NdCuO3 in R-3c, (11-20) surface by r2SCAN+U → surface energy 1.31 J/m^2
LiSc₅Al₂ in P4/mmm by r2SCAN → calculated electronic band gap 0.00 eV
CsAc₃Sb₂Te₂ in R-3m by r2SCAN+rVV10 → G 21 GPa, Young's modulus (Y) 53 GPa
TiGe₂Si₉N₁₆ in Pm by r2SCAN → G 106 GPa, Young's modulus (Y) 276 GPa
WMo6Be6B8 in P63/m by r2SCAN (remark: with spin-orbit coupling) → ΔE vs. competing phases 33 meV/atom
V₂O₅ in P4₂/mbc by r2SCAN → magnetic moment per atom 0.00 μB/atom
Li2CuGeS4 in I-42m by HSE06 → calculated minimum vertical gap between the valence and conduction bands 0.91 eV
Ir3Zn in P63/mmc by r2SCAN → ρ_calc 18.91 g/cm^3, ΔE vs. competing phases 191 meV/atom, cohesive energy 5.62 eV atom⁻¹, density of states at the Fermi energy 1.36 per eV per atom
Ba₄GeO₃ in Cmcm by r2SCAN → magnetic moment per atom 0.00 μB/atom
Li₂LaBiTe in R-3m by r2SCAN+D4 → G 10 GPa, Young's modulus (Y) 27 GPa
YNiGe in Imm2 by r2SCAN → enthalpy of formation -0.80 eV atom⁻¹
PtRuP₈F₂₄ in C2 by HSE06+D3 → enthalpy of formation -2.37 eV atom⁻¹
CaSnN₂ in Pna2₁ by HSE06 → magnetic moment per atom 0.00 μB/atom
SeS in P3₂21 by r2SCAN → G 7 GPa, Young's modulus (Y) 17 GPa
Ho₃CuSiSe₇ in P6₃, (0001) face by r2SCAN (remark: may be polar) → surface energy 0.69 J/m^2
Ba2Sr6YbS9 in P-31m by r2SCAN+rVV10 → enthalpy of formation -2.45 eV atom⁻¹
orthorhombic CaHfO3 in Pnma, O vacancy by the study of a defect in DD-RSH-CAM (with r2SCAN's lattice and size correction) → EC − ED of the anion vacancy (DD-RSH-CAM) 2.19 eV, deepest defect level from the nearest band edge (DD-RSH-CAM) 3.14 eV
Hf₂HgPbN in P3m1 by r2SCAN → V/N 19.3 Å³ per atom
MgTaN2 in I41/amd, dilute O solute by r2SCAN → solution energy of O on the N site -4.66 eV, ΔH_sol(O on N site) at saturation 1.29 eV, misfit volume of substitutional oxygen on the nitrogen sublattice 0.4 Å3
LiTaSiO₅ in P2₁/c by r2SCAN → magnetic moment per atom 0.00 μB/atom
MgFeIr₂ in Fm-3m by r2SCAN → G 108 GPa, Young's modulus (Y) 277 GPa
BaHf₃Sb₄ in Fmmm by r2SCAN+rVV10 → G 37 GPa, Young's modulus (Y) 92 GPa
TiRu3Ge2 in P-3m1 by r2SCAN → magnetic moment per atom 0.00 μB/atom
Ti2OsIr2Ge2 in I-42d by r2SCAN → enthalpy of formation -0.69 eV atom⁻¹